Calculated properties

BaSi(PO4)2 in #12 was studied in r²SCAN, where its main component V_zz of the EFG tensor at P equals -2.45 ×10²¹ V/m² and its EFG asymmetry (P) equals 0.01. Mn3Rh in #71 was studied in r²SCAN, where its 400–700 nm absorption cross section per volume of a sphere in water in the small-particle limit equals 11 μm²/μm³ and its 700–1350 nm absorption cross section per volume of a sphere in water in the small-particle limit equals 3.9 μm²/μm³. vanadium tetrabromide in #111 was studied in r2SCAN+U+rVV10, where its effective hole mass parallel to the ab plane equals 3.6 m_0 and its c-axis hole effective mass equals 11 m_0. Sr2Pt4GaAs3 in P-4m2 was studied in r²SCAN, where its reflectance at a wavelength of 450 nm equals 39 %, its reflectance at a wavelength of 550 nm equals 49 %, its reflectance at a wavelength of 633 nm equals 52 % and its reflectance at a wavelength of 650 nm equals 53 %.